DFT results

crystal	space group	theory	result
AgBr4Y	No. 12	r²SCAN + spin-orbit coupling	spin splitting ΔE_VB 0.00 meV; valence-band spin-splitting constant 0.00 eV Å; conduction-band spin splitting Δ_c 0.00 meV; conduction-band spin-splitting coefficient α 0.00 eV Å
O9P3Rh	No. 2	r²SCAN + spin-orbit coupling	spin splitting ΔE_VB 0.00 meV; valence-band spin-splitting constant 0.00 eV Å; conduction-band spin splitting Δ_c 0.00 meV; conduction-band spin-splitting coefficient α 0.00 eV Å
bismuth sulfobromide	No. 62	r²SCAN + spin-orbit coupling	spin splitting ΔE_VB 0.00 meV; valence-band spin-splitting constant 0.00 eV Å; conduction-band spin splitting Δ_c 0.00 meV; conduction-band spin-splitting coefficient α 0.00 eV Å
Li2O8W2Zn	No. 2	r²SCAN + spin-orbit coupling	spin splitting ΔE_VB 0.00 meV; valence-band spin-splitting constant 0.00 eV Å; conduction-band spin splitting Δ_c 0.00 meV; conduction-band spin-splitting coefficient α 0.00 eV Å
NSbSr4Te	No. 63	r²SCAN + spin-orbit coupling	spin splitting ΔE_VB 0.00 meV; valence-band spin-splitting constant 0.00 eV Å; conduction-band spin splitting Δ_c 0.00 meV; conduction-band spin-splitting coefficient α 0.00 eV Å
Al4SiO8	C2/m	r²SCAN + spin-orbit coupling	spin splitting ΔE_VB 0.00 meV; valence-band spin-splitting constant 0.00 eV Å; conduction-band spin splitting Δ_c 0.00 meV; conduction-band spin-splitting coefficient α 0.00 eV Å
BiCa2	No. 139	r²SCAN + spin-orbit coupling	spin splitting ΔE_VB 0.00 meV; valence-band spin-splitting constant 0.00 eV Å; conduction-band spin splitting Δ_c 0.00 meV; conduction-band spin-splitting coefficient α 0.00 eV Å
Ag2BaS4Sn	No. 23	r²SCAN + spin-orbit coupling	spin splitting ΔE_VB 1 meV; conduction-band spin splitting Δ_c 0.00 meV
C10H7Br2NO2	No. 2	r²SCAN + spin-orbit coupling	spin splitting ΔE_VB 0.00 meV; valence-band spin-splitting constant 0.00 eV Å; conduction-band spin splitting Δ_c 0.00 meV; conduction-band spin-splitting coefficient α 0.00 eV Å
Ag3Na3P2	No. 166	r²SCAN + spin-orbit coupling	spin splitting ΔE_VB 0.00 meV; valence-band spin-splitting constant 0.00 eV Å; conduction-band spin splitting Δ_c 0.00 meV; conduction-band spin-splitting coefficient α 0.00 eV Å
Ba2ZrSe4	I4/mmm	r²SCAN + spin-orbit coupling	spin splitting ΔE_VB 0.00 meV; valence-band spin-splitting constant 0.00 eV Å; conduction-band spin splitting Δ_c 0.00 meV; conduction-band spin-splitting coefficient α 0.00 eV Å
C16H9ClF3N3O2	Pc	r²SCAN + spin-orbit coupling	spin splitting ΔE_VB 0.00 meV; conduction-band spin splitting Δ_c 0.00 meV
AgLuP2S6	No. 163	r²SCAN + spin-orbit coupling	spin splitting ΔE_VB 0.00 meV; valence-band spin-splitting constant 0.00 eV Å; conduction-band spin splitting Δ_c 0.00 meV; conduction-band spin-splitting coefficient α 0.00 eV Å
Br6Ge2Mg	No. 12	r²SCAN + spin-orbit coupling	spin splitting ΔE_VB 0.00 meV; valence-band spin-splitting constant 0.00 eV Å; conduction-band spin splitting Δ_c 0.00 meV; conduction-band spin-splitting coefficient α 0.00 eV Å
K2N4PTa	No. 82	r²SCAN + spin-orbit coupling	spin splitting ΔE_VB 0.00 meV; conduction-band spin splitting Δ_c 59 meV; conduction-band spin-splitting coefficient α 0.36 eV Å
Bi2Cl7Cs	No. 65	r²SCAN + spin-orbit coupling	spin splitting ΔE_VB 0.00 meV; valence-band spin-splitting constant 0.00 eV Å; conduction-band spin splitting Δ_c 0.00 meV; conduction-band spin-splitting coefficient α 0.00 eV Å